DFT (LDA) predicts that Ba₄Bi₂S (barium bismuth sulfide) (I4/mmm) has a hole conductivity effective mass (directional harmonic mean) of 0.415 mₑ.

PBEsol+D3 gives ordered Mg₀.₂Cd₀.₈Te (R3m) a hole conductivity effective mass (directional harmonic mean) of 0.197 mₑ.

r²SCAN+rVV10 gives Rb2PdSSe (Imm2) (remark: doubtful) a hole conductivity effective mass (directional harmonic mean) of 1.567 mₑ.

DFT-r2SCAN gives Tl₂PtBr₄ (thallium platinum bromide) (P4/mmm) a hole conductivity effective mass (directional harmonic mean) of 0.555 mₑ.

DFT-PBEsol gives MgScGaSe₄ (magnesium scandium gallium selenide) (P222) a hole conductivity effective mass (directional harmonic mean) of 1.716 mₑ, a VRH shear modulus G of 9.15 GPa, an E_VRH of 25.16 GPa, a maximum zone-centre phonon frequency ω_max of the modelled cell of 296.7 cm⁻¹, a mixing energy relative to MgSc₂Se₄ and MgGa₂Se₄ in the P4̄2m structure of 19.48 meV atom⁻¹ and a ν_VRH of 0.375.

DFT-PBEsol gives Sn₂PbTeO₄Br₂ (Amm2) a hole conductivity effective mass (directional harmonic mean) of 1.118 mₑ, a VRH shear modulus G of 25.88 GPa, an E_VRH of 66.32 GPa, a maximum zone-centre phonon frequency ω_max of the modelled cell of 549.8 cm⁻¹, a ν_VRH of 0.281 and a vL (polycrystal) of 3.512 km s⁻¹.

r²SCAN+rVV10 gives Lu2MoO6 (I-42m) (remark: doubtful) a hole conductivity effective mass (directional harmonic mean) of 2.107 mₑ.

r²SCAN+D3(BJ) predicts that AlGa₂S₃ (aluminum gallium sulfide) (Cm) has a hole conductivity effective mass (directional harmonic mean) of 0.997 mₑ and a mixing energy relative to GaS and AlS in the C2/m structure of -12.57 meV atom⁻¹.

DFT (LDA) predicts that Tl₂InN₃O₆ (C2) (remark: doubtful) has a hole conductivity effective mass (directional harmonic mean) of 1.465 mₑ.

r²SCAN+rVV10 predicts that ordered CdS₀.₂Se₀.₈ (I4̄m2) has a hole conductivity effective mass (directional harmonic mean) of 0.267 mₑ.

DFT-PBEsol gives Rb5ClI4 (Immm) a hole conductivity effective mass (directional harmonic mean) of 1.240 mₑ, a VRH shear modulus G of 5.78 GPa, an E_VRH of 14.90 GPa, a ν_VRH of 0.288 and a vL (polycrystal) of 2.348 km s⁻¹.

DFT (LDA) predicts that Y₁₆Sc₃Al₅O₃₆ (yttrium scandium aluminum oxide) (P1) (remark: doubtful) has a hole conductivity effective mass (directional harmonic mean) of 6.986 mₑ.

DFT-r2SCAN predicts that La₇YO₁₂ (lanthanum yttrium oxide) (Pm) has a hole conductivity effective mass (directional harmonic mean) of 3.335 mₑ and a mixing energy relative to Y₂O₃ and La₂O₃ in the Pnma structure of 23.32 meV atom⁻¹.

DFT-PBEsol gives ordered Ga₀.₈Al₀.₂P₀.₆As₀.₄ (F222) (remark: doubtful: it relaxed to a cell whose proportions differ from the given one's by over 8%) a hole conductivity effective mass (directional harmonic mean) of 0.188 mₑ.

HSE12 gives a nanosheet of InGa₅Se₂S₄ (Cm) (1 layer thick) (remark: doubtful) a hole conductivity effective mass (directional harmonic mean) of 2.562 mₑ.

DFT-HSE06 predicts that α-SrUO₄ (remark: doubtful) has a hole conductivity effective mass (directional harmonic mean) of 1.476 mₑ.

DFT-PBEsol predicts that Ca4BiAsO (Cmcm) has a hole conductivity effective mass (directional harmonic mean) of 0.220 mₑ and a mixing energy relative to Ca₄Bi₂O and Ca₄As₂O in the I4/mmm structure of 17.58 meV atom⁻¹.

DFT-r2SCAN predicts that LaY₃Hf₄O₁₄ (lanthanum yttrium hafnium oxide) (R3̄m) (remark: doubtful) has a hole conductivity effective mass (directional harmonic mean) of 0.845 mₑ.

DFT-PBEsol gives ordered In₀.₂₅Al₀.₆₂₅Ga₀.₁₂₅Sb₀.₂₅As₀.₇₅ (Fmm2) a hole conductivity effective mass (directional harmonic mean) of 0.139 mₑ and a mixing energy relative to InAl₃SbAs₃ and InGa₃SbAs₃ in the Pmm2 structure of -2.131 meV atom⁻¹.

SG4 gives Ca₅MgTeS₅ (Cm) a hole conductivity effective mass (directional harmonic mean) of 0.492 mₑ.

DFT-HSE06 gives SrSO₂ (Aea2) a hole conductivity effective mass (directional harmonic mean) of 1.572 mₑ.

DFT-PBEsol predicts that InGaAlP₃ (indium gallium aluminum phosphide) (Cmc2₁) has a hole conductivity effective mass (directional harmonic mean) of 0.294 mₑ, a VRH shear modulus G of 41.45 GPa, an E_VRH of 105.8 GPa, a ν_VRH of 0.276 and a Vickers hardness (empirical model) of 6.259 GPa.

DFT-PBEsol gives Ag2Zn2InGaS6 (P1) a hole conductivity effective mass (directional harmonic mean) of 1.111 mₑ.

DFT-r2SCAN predicts that Be3Zn3Si5GeAs12 (P1) has a hole conductivity effective mass (directional harmonic mean) of 0.231 mₑ and a mixing energy relative to BeZnSi₂As₄ and BeZnGe₂As₄ in the C2 structure of -0.139 meV atom⁻¹.